| Crystal | Space group | System | Functional | Remark | ΔE<sub>seg</sub> (site adjacent to the fault plane, nearest position, negative = segregation favored) [eV] |
|---|---|---|---|---|---|
| hexagonal Ti | P6<sub>3</sub>/mmc | antimony on a titanium site at an I2-type (0001) stacking fault | PBEsol on r2SCAN geometries | not checked against measurements; the reference site may not be converged | -0.419 |